Task: estimate the ωB97M-V/SMD//B3LYP-D4 result for the aqueous reaction CH3C(O)OOH + GeH3(GeH3) → CH3COOH + GeH2(OH)(GeH3) (undissociated molecules at 1 mol/L in pure water, no explicit solvent) (remark: checked against only a few measurements).
Answer: free-energy change ΔG from reactants to products at 25 °C -356.8 kJ mol⁻¹ and electronic reaction energy -364.6 kJ mol⁻¹

Q: What does LAK + Boltzmann transport with a constant mean free path give for C15 LaNi2 in Fd-3m (r2SCAN structure) (remark: the same calculation in r2SCAN missed its lab check)?
A: The Hall carrier density at 295 K from the absolute value of the average Hall coefficient is 2.38 ×10²² cm⁻³ and the Hall mobility per nm of mean free path at 295 K is 1.60 cm2/V·s.

Task: estimate the LAK + Boltzmann transport with a constant mean free path result for intermetallic LaNiSn2 in Cmcm (r2SCAN structure, axes a < c < b) (remark: the same calculation in r2SCAN missed its lab check).
Answer: Hall carrier density at 295 K from the absolute value of the average Hall coefficient 2.00 ×10²² cm⁻³ and Hall mobility per nm of mean free path at 295 K 1.73 cm2/V·s

Task: estimate the r2SCAN-D4//ωB97X-D3(BJ) result for gaseous MgBr(NH2) (name: amidobromomagnesium) (remark: not checked against measurements).
Answer: vertical ionization energy 8.84 eV, adiabatic ionization energy 8.71 eV, vertical EA 0.28 eV, adiabatic electron affinity 0.79 eV and anion vertical detachment energy 1.48 eV

Task: estimate the RPBE//r2SCAN+rVV10 result for the reaction Zr(CH3)2* + F* + Al(CH3)3(g) → Zr(CH3)3* + AlF(CH3)2(g) at a top Zr atom (originally bonded to 6 F) on ZrF4 (amorphous) (1.39 nm² cell) (remark: not checked against measurements; one site of one small amorphous model).
Answer: reaction energy for uptake of the ligand 1.12 eV

Task: estimate the HSE06-D3//r2SCAN+rVV10 result for SO2 on hydroxylated monoclinic HfO2(-111) with 2.3 terminal and 2.3 bridging OH per nm² (coverage 0.76 per nm², intact) (remark: not checked against measurements).
Answer: adsorbate binding energy Eb (more negative = stronger binding) -1.79 eV

Task: estimate the rev-vdW-DF2 result for the band of the antisymmetric deformation of GeH3 bonded to Si (2 modes per cell) at the reacting site before the step GeH3* → GeH* + H2(g) (at two bonded surface atoms (Si-GeH3 and Si-H)) on otherwise H-covered Si(110) (1.3 nm² cell).
Answer: intensity-weighted band center in the harmonic approximation 846 cm⁻¹

Q: What does B2GP-PLYP-D3(BJ)//ωB97X-D3(BJ) give for the gas-phase dissociative electron attachment e⁻ + SnMe2Br2 → SnMeBr2 + CH3⁻ (remark: not checked against measurements)?
A: The thermochemical threshold at 0 K is 2.84 eV.